DFT results

Calculations on Co on Si's site in diamond cubic Si in Fd-3m (net spin 1 μB at charge 0 and 2 μB at charge -1) with DD-r2SCAN (remark: may be a broken-symmetry spin state; such barriers missed their lab check, and real ones can be far lower) yield an activation barrier for capture of an electron at charge 0, Marcus model of 0.43 eV and a Marcus hole-capture barrier, q = -1 of 0.44 eV.
Calculations on bis(ethylcyclopentadienyl)ruthenium adsorbed on a full inhibitor layer of trichloro(propyl)silane (bound by Si(nPr)Cl3 + H* → SiC3H7Cl2* + HCl; 2.6 per nm²), less one molecule per cell, on a-Si3N4 with an areal density of 4.3 per nm² for NH2 and 4.3 per nm² for NH (1.16 nm² periodic slab model) with HSE06-D3(BJ)//r2SCAN+rVV10 (remark: not checked against measurements; one patch of a glass that a learned potential made; the slab has a lower form) yield an E_ads of the molecule (negative = bound) of -0.80 eV.
Calculations on a C atom (bonded to 3 F and C; one of 2 alike) of gaseous (hexafluoroacetylacetonato)(vinyltrimethylsilane)copper (Cu(hfac)(vtms)) (free molecule) with r2SCAN on r2SCAN+rVV10 geometries yield a C Bader charge (ground state) of 1.86 e and a q_Bader(C) with the core hole (hole charge included) of 0.90 e.
Calculations on the band of the B-F stretch of F bonded to B (one mode per cell) at the reacting site before the step F* + BF2* → BF3 (earlier: BF3 dissociates at its bond to F) on clean (0001) surface of ruthenium (slab model with a cell area of 1.0 nm²) with rev-vdW-DF2 (remark: not checked against measurements) yield an IIR per cell (E ⊥ surface) of 99 km/mol.
With RPBE, we obtain for C trapped at a vacancy in Ni in Fm-3m (ferromagnetic, C next to 6 Ni) a C LVM energy (lowest of 3 modes, fixed host) of 76 meV, a second-lowest of the three local vibrational mode energies of C (host atoms fixed) of 76 meV and a highest vibrational mode energy ħω of C (host atoms fixed) of 76 meV.
With rev-vdW-DF2, we obtain for the reaction of adsorbed BH3 with adsorbed Cl to give adsorbed BH2 and adsorbed HCl on Mo(110) pre-covered with 8.9 Cl atoms per nm² (periodic surface cell of 1.12 square nanometres) (remark: not checked against measurements; the layer rearranges into a higher form than its reference, and a lower one may exist) a reaction energy with each species adsorbed separately of 0.41 eV.
With r2SCAN+rVV10, we obtain for a free-standing (001) slab of polar orthorhombic (Pca21) HfO2 with 6 cation layers (bulk P ∥ c, 1 HCl/face taken up in a 26 Å² cell, P+ and P− faces as cut) (remark: not checked against measurements; the film left that phase as it relaxed, and what it became depends on the search) an average M–O_4c bond length on the positive polar face of 2.19 Å, a mean QTAIM charge of O with 4 nearest-neighbour cations at the polarisation's positive face of -1.35 e, a mean metal–OH distance for OH bonded to 2 metal atoms at the positive polar face of 2.13 Å and a mean atoms-in-molecules (AIM) charge of OH shared by 2 cations on the positively poled face of -0.70 e.
Calculations on C at the Mo/SiO2 coincidence phase boundary, (110) plane of Mo against the O-terminated (0001) plane of α-quartz SiO2 (interfacial solute density of one atom per 1.19 nm², 17:6 surface cells in coincidence at 4.7°, SiO2 side strained by -0.9% and -4.3%) with RPBE (remark: the same calculation in r2SCAN missed its lab check; an idealized interface, with no sites tried inside the SiO2; the partner has distorted; the conductor would break within itself first; the fracture surfaces are metastable; the bare oxygen-rich face may have a lower form) yield a Rice-Wang change in work of separation per solute atom, solute on the Mo fracture surface (negative if embrittling) of -0.17 eV.
With HSE06-D3(BJ)//r2SCAN+rVV10, we obtain for MoCl5 adsorbed on a full inhibitor layer of bis(dimethylamino)dimethylsilane (bound by SiMe2(NMe2)2 + H* → SiC4H12N* + C2H7N; 2.3 per nm²) on hydroxylated monoclinic ZrO2(-111), with 4.5 bridging OH per nm² (1.33 nm² cell) (remark: not checked against measurements; the reference layer relaxed to a lower form) an E_ads of the molecule (negative = bound) of -0.53 eV.
Calculations on the gas-phase reaction GaH2(OEt) → GaH2(OH) + C2H4 with ωB97M-V//PBE0-D3(BJ) (remark: not checked against measurements) yield a ΔH‡_298K for a single step of 261.2 kJ/mol, an activation Gibbs energy ΔG‡ at 298 K and 1 bar for a single step of 261 kJ/mol, an activation Gibbs energy ΔG‡ at 500 K and 1 bar for a single step of 261 kJ/mol and an activation Gibbs energy ΔG‡ at 700 K and 1 bar for a single step of 260 kJ/mol.
With HSE06 on r2SCAN+rVV10 geometries, we obtain for tetragonal (P42/nmc) ZrO2 with Ga on 3.12% of the cation sites, Sc on 3.12% of the cation sites and compensating vacancies on 1.56% of the O sites (stress-free, one quasi-random Zr30GaScO63 cell) (remark: not checked against measurements) a theoretical VBM–CBM gap (counting any defect levels) of 5.6 eV.
Calculations on the reaction [C2H2N3]* + Ru(EtCp)2 → EtCp* + [C2H2N3]Ru(EtCp) (Ru(EtCp)2 = bis(ethylcyclopentadienyl)ruthenium) at a full inhibitor layer of 1,2,4-triazole (bound by triazole + OH* → C2H2N3* + H2O; 3.4 per nm²), less one molecule per cell, on amorphous SiO2 with 4.1 OH/nm² (1.45 nm² periodic slab model) with HSE06-D3(BJ)//r2SCAN+rVV10 (remark: not checked against measurements; one patch of a glass that a learned potential made; the by-product is still bonded; the slab has a lower form) yield a ΔE (separated reactants → intermediate with by-product still attached) of 1.46 eV.
Calculations on an In atom (neighbours O at 2.05, 2.13, 2.18, 2.20 and 2.27 Å; H at 2.09 Å; nearest metal Zn at 3.02 Å; 2.09 Å from the defect) at interstitial H (charge 0; as H on metal; nearest metals Zn at 1.8 Å, Zn at 1.9 Å, In at 2.1 Å, Zn at 2.1 Å and In at 3.2 Å) in amorphous InGaZnO_x (In/Ga/Zn molar ratio 5/1/6) with r2SCAN (remark: a learned potential made the glass; the structure isn't a minimum in HSE06; this method's Ga and In couplings were 30 to 70% too small in two measured radicals; the isotropic part lacks core polarization; this form is never the stable one in HSE06) yield a ¹¹⁵In isotropic hyperfine coupling constant of -91.0 MHz, a principal value of A(¹¹⁵In) with the smallest magnitude of -75.0 MHz, a ¹¹⁵In hyperfine interaction along the principal axis of second-strongest coupling of -97.0 MHz and a largest-magnitude eigenvalue of the In-115 hyperfine matrix of -102 MHz.
Calculations on CH3CHCCCH2* dissociation to CH3CCCCH2* + H* over the Ru/Si-terminated CsCl-type RuSi(110) slab with rev-vdW-DF2 yield a C-H bond length in the transition state (breaking bond) of 1.69 Å, a ν_imag of the transition state (magnitude, slab frozen) of 646 cm⁻¹, a transition-state net Bader charge of the adsorbate of -1.71 e and a ΔZPE‡ (forward) of -0.17 eV.
Calculations on an isolated system of one neutral thallium atom and one neutral lead atom (lowest-energy electronic solution found, classical scattering integral over the repulsive part of the pair potential, Pb impact on Tl at rest, energy as E_lab) with scalar-relativistic r2SCAN (remark: not checked against measurements) yield a nuclear stopping cross section at 201 eV of 637 eV Å², a nuclear stopping cross section at 604 eV of 1280 eV Å², a nuclear stopping cross section at 2014 eV of 2540 eV Å² and a nuclear stopping cross section at 6041 eV of 4370 eV Å².
With r2SCAN, we obtain for Al on Ga's site next to Si on Ga's site in InGaZnO4 in P2/m (Ga and Zn ordered in rows, charge +1, C1 but nearly Cs symmetry, local vibrational mode: the 2nd highest of 6) (remark: its lab check passed, but had no case like this) an ω_harm of 853 cm⁻¹ and a wavenumber ν̃ in the harmonic approximation (Si-30 replacing Si-28 on the defect's Si site) of 841 cm⁻¹.
With ωB97M-V/SMD//B3LYP-D4, we obtain for the third transition state in the aqueous cleavage of the B-O bond of B(OH)2-OSi(OH)3 (a cluster model of borosilicate glass) by water (3 further explicit waters, in pure water, associative path; at this point: B-O breaks and H transfer) a Wiberg index of the scissile B–O bond to the leaving group of 0.59, a q_IAO(central B) of 0.90 e and an IAO charge q(O) of the leaving atom of -0.83 e.
With HSE06, we obtain for a Si dangling bond back-bonded to three O atoms near the SiO2/Si(111) interface (depth in a-SiO2 = 4.8 Å, relative to interface 2) (remark: one site in one model; one charge is only metastable; this method missed its lab check) a 0/-1 trap level above the silicon valence band edge of 1.96 eV, a distance of the (0/-1) trap level below EC of Si of -0.84 eV, a thermodynamic charge-state transition energy (0/-1) measured from the valence band top of amorphous SiO2 of 5.55 eV and a trap depth below the conduction band of amorphous SiO2, 0/-1 transition of 1.92 eV.
Calculations on a single Mo adatom on bare CoSi2(111), ending in a Si-Co-Si trilayer with transition-state theory on r2SCAN+rVV10 (remark: this method missed its lab check on barriers) yield a Γ_hop per path in the easiest direction at 25 °C of 1.2e-29 s⁻¹, a Γ_hop per path in the easiest direction at 100 °C of 3.4e-21 s⁻¹, a Γ_hop per path in the easiest direction at 250 °C of 1.5e-11 s⁻¹ and a Γ_hop per path in the easiest direction at 400 °C of 3.2e-06 s⁻¹.
Calculations on R3m-phase InGaZnO4 doped on the In site at Ce/(Ce + In) = 25 at.% (3.1×10²¹ Ce atoms/cm³) (gallium and zinc occupying different crystal layers, neutral dopant superlattice, r2SCAN cell parameters of the undoped host, SOC excluded) with r2SCAN (remark: not checked against measurements; dopant states pin the Fermi level, so the carrier count is an estimate) yield a Fermi level position with respect to the conduction band edge (EF − Ec) of 0.838 eV.
Calculations on an isolated pair of neutral As and Rh atoms (lowest electronic state found, relative to the separate atoms) with scalar-relativistic LDA (remark: not checked against measurements) yield an interaction energy ΔE_int at 0.7 Å of 678.4 eV, an interaction energy ΔE_int at 0.8 Å of 414.9 eV, an interaction energy ΔE_int at 0.9 Å of 259.1 eV, an interaction energy ΔE_int at 1 Å of 161.5 eV, an interaction energy ΔE_int at 1.1 Å of 98.65 eV and an interaction energy ΔE_int at 1.2 Å of 59.01 eV.
With HSE06, we obtain for an O atom occupying a P lattice site in indium phosphide (minimum-energy configuration at every charge state) a change in defect formation energy at -1.5% volumetric strain under hydrostatic deformation, charge state +1, Fermi level at the VBM of -131 meV, a change in defect formation energy at +1.5% volumetric strain under hydrostatic deformation, charge state +1, Fermi level at the VBM of 124 meV, a change in defect formation energy at -2% biaxial strain in the (001) plane for charge state +1, with the Fermi level at the VBM of -100 meV, a change in defect formation energy at +2% biaxial strain in the (001) plane for charge state +1, with the Fermi level at the VBM of 269 meV, a change in defect formation energy at -1% strain under uniaxial stress along [110], charge state +1, Fermi level at the VBM of 11 meV and a change in defect formation energy at +1% strain under uniaxial stress along [110], charge state +1, Fermi level at the VBM of 70 meV.
With transition-state theory on rev-vdW-DF2//r2SCAN+rVV10, we obtain for H2O adsorbed on a full inhibitor layer of aniline (bound by aniline + OH* → C6H6N* + H2O; 4.2 per nm²) on Cu2O(100) with 5.6 bridging OH per nm² (a model of copper's native oxide) (1.43 nm² cell, gas at 10 Pa) (remark: r2SCAN+rVV10 missed its lab check on layers' densities and losses) a log10 of the equilibrium fractional coverage by the intact molecule at 250 °C, ignoring reactions of -8.3.
With B2GP-PLYP-D3(BJ)//ωB97X-D3(BJ), we obtain for the gas-phase dissociative electron attachment e⁻ + WCpH2 → WCpH⁻ + H (remark: not checked against measurements; a ground state's spin is unsure) a thermochemical threshold Eth(0 K) of 1.94 eV.